First-principles data

According to HSE06 ΔSCF on r2SCAN geometries, a Ga atom (neighbours O at 1.83, 1.84 and 1.89 Å; H at 1.65 Å; nearest metal Ga at 3.06 Å; 1.65 Å from the defect) at an O vacancy holding two H (charge 0; as two H on metals; the missing O was bonded to 1 In, 1 Ga and 2 Zn; nearest metals Ga at 1.9 Å, Zn at 2.1 Å, Zn at 3.1 Å, In at 3.3 Å and In at 3.4 Å) in a-InGaZnO4 model prepared by cooling at 270 K/ps (remark: not checked against measurements; a learned potential made the glass; includes a lasting rearrangement of the glass) has a Ga 2p core-level shift (CLS) from the mean Ga binding energy in the pristine film of -0.03 eV.
According to r2SCAN-D4//ωB97X-D3(BJ), the bimolecular gas-phase exchange WOF4 + BH3 → WH(O)F3 + BH2F (remark: not checked against measurements) has a TS enthalpy at 298 K relative to separated reactants (singlet pathway, step 2 of 2) of -23.9 kJ/mol.
According to ωB97X-D3(BJ), gaseous ZnPh (name: phenylzinc) has a Hirshfeld charge on Zn of 0.25 e, a Hirshfeld charge on the phenyl ligand of -0.25 e, a spin population (Hirshfeld) of the zinc atom of 0.78 and a Hirshfeld spin population on the phenyl ligand of 0.22.
According to RPBE, H_i in 2H-WS2 (2H polytype, at the measured lattice, charge 0, Cs symmetry, local vibrational mode: the 2nd highest of 4, a bend or wag of H across its bond to S) has a ν_harm of 607 cm^-1.
At the B3LYP-D4/C-PCM level, the intermediate in the aqueous oxidation of the Si-Si bond of Si(OH)F-Si on an edge of a ten-atom cage cut from silicon and capped with H, as on a (100) face (a cluster model of silicon) by HO2⁻ (3 further explicit waters, etchant at 1 mol/L, multistep oxidation; at this point: adduct) shows a Si-Si bond distance (bond to the leaving group) of 2.366 Å.
At the DFT-r2SCAN level, the S-for-Sc substitution at the Σ11 (113) symmetric [1-10] tilt GB in Al3Sc (L1_2) (Sc-site substitution at the loosest site, GB area per solute 1.11 nm²) (remark: not checked against measurements; the solute relaxes over 1 Å off that site) shows a segregation energy from substitutional solution in the Al3Sc bulk (negative when the solute is bound) of -1.02 eV.
At the DFT-r2SCAN level, interstitial P at the Σ7 (321)[-111] symmetric tilt grain boundary in bcc W (0.38 nm² of GB area per P atom, stretched perpendicular to the GB plane at 0 K, in-plane lattice parameters fixed, bicrystal of 60 sites, 5.5 Å minimum width, GBs 13 Å apart, strain measured from the undoped bicrystal length, tension taken as positive) (remark: not fully relaxed) shows a tensile stress at 15% strain of 20.1 GPa.
At the DFT (LDA) level, the P21/c monoclinic phase of ZrO2 with Ti dopants occupying 3.12% of cation sites (zero pressure, one Zr31TiO64 SQS) (remark: not checked against measurements) shows a computed electronic band gap (counting any defect levels) of 3.06 eV.
At the r2SCAN+rVV10 level, a surface O atom (bonded to Cl of the adsorbate; 1.3 Å above the adsorbate-free surface's top heavy atom) beside reacted ClF3 (split into ClFO (with O from the slab, with no bond to the surface) and 2 × F (on Si)) on dehydrated amorphous SiO2 with strained, exposed Si sites and 1.4 free OH/nm² (surface coverage 0.69 nm⁻²) (remark: one small patch, and a learned potential made the glass; the surface is metastable, as it has a lower form; other products may be lower) shows an O(surface)-Cl(adsorbate) bond distance of 1.49 Å.
According to r2SCAN+rVV10, an O dangling bond (backed by two Hf) with added H near the interface of amorphous HfO2 on monolayer WSe2 (1.6 Å into the amorphous HfO2 from interface 1) (remark: one site in one model; a lower structure may be missing; not checked against measurements) has a binding energy (positive if bound) relative to a free H atom (Fermi level at the VBM of monolayer WSe2) of 3.96 eV, a binding energy (positive if bound) relative to a free H atom (Fermi level at mid-gap of monolayer WSe2) of 3.26 eV and a binding energy (positive if bound) relative to a free H atom (Fermi level at the CBM of monolayer WSe2) of 2.55 eV.
At the r2SCAN-D4//ωB97X-D3(BJ) level, the gas-phase DEA pathway from InF3(C2H4) to F plus an InF2(C2H4)⁻ ion consisting of weakly bound subunits (remark: not checked against measurements) shows a 0 K thermochemical threshold energy of 1.77 eV.
At the transition-state theory on optB88-vdW//r2SCAN+rVV10 level, the reaction [C2H4S2]H* + Ru(EtCp)2 → [C2H4S2]Ru(EtCp)* + EtCpH (Ru(EtCp)2 = bis(ethylcyclopentadienyl)ruthenium) at a full inhibitor layer of 1,2-ethanedithiol (bound by ethanedithiol → C2H5S2* + ½ H2; 3.2 per nm²) on clean (0001) surface of ruthenium (1.57 nm² supercell, gas pressure 10 Pa) (remark: not checked against measurements; with estimated vibrations) shows a log10[k(250 °C)/s⁻¹] for the adsorbed precursor state reacting of -1.7.
At the transition-state theory on ωB97M-V//r2SCAN+rVV10 level, the reaction Be (adatom) + Ga (top layer) → Be (top layer) + Ga (adatom) (an adatom's exchange into the top layer) on unpassivated clean GaN(10-10) surface (surface cell area 1.32 nm²) (remark: not checked against measurements) shows a log10 of the rate constant in s⁻¹ at 700 °C of 10.4, a log10 of the rate constant in s⁻¹ at 900 °C of 10.8 and a log10 of the rate constant in s⁻¹ at 1100 °C of 11.1.
At the DFT-PBEsol level, Ta on Ru's site in B2 RuAl (space group Pm-3m) (remark: not checked against measurements) shows an isotropic elastic dipole (positive for lattice expansion) of 9.4 eV.
According to ωB97M-V//ωB97X-D3(BJ), the gas-phase dissociation WO(NMe2)⁺ → WO + NMe2⁺ (remark: not checked against measurements; a ground state's spin is unsure; spin-contaminated; the ion is taken intact, though it has a lower isomer) has a 0 K dissociation energy of 5.05 eV.
According to HSE06 on r2SCAN geometries, β-Ga2O3 (C2/m) with 4.17% Ti occupancy of the Ga sublattice (N_Ti = 1.6×10²¹ cm⁻³) (charge-neutral periodic doping, site bonded to 6 oxygen atoms, cell fixed to the undoped r2SCAN lattice, dopant site symmetry m, no spin-orbit interaction) (remark: not checked against measurements) has a computed VBM-referenced mean energy of the in-gap impurity band (IB) for majority spin of 3.05 eV, a computed low-energy edge of the spin-majority impurity band (IB) in the forbidden gap, measured from the VB top of 3.03 eV, a computed height of the majority-spin in-gap dopant band top above the VB edge of 3.08 eV, a fractional occupancy f of the majority-spin impurity band within the gap of 100 %, a weight of the majority-spin in-gap impurity states on the Ti site of 88 % and a contribution of the atoms neighboring Ti to the majority-spin in-gap impurity band of 6 %.